DFT results

Task: estimate the DFT-HSE06 result for the (110) surface of Sc4FeGa3 (space group P4/mmm) (9.1 Å film).
Answer: density of states N(E) averaged over approximately E_F ± 0.2 eV 0.377 states/eV per atom, spin polarization near the Fermi level 8.94 % and max. atomic spin moment m_s 2.997 μB

Task: estimate the OFR2 result for the Al6Ga2Co(10-10) surface (space group P-62m, hexagonal) (thickness t = 17.8 Å).
Answer: density of states N(E) averaged over approximately E_F ± 0.2 eV 0.324 states/eV per atom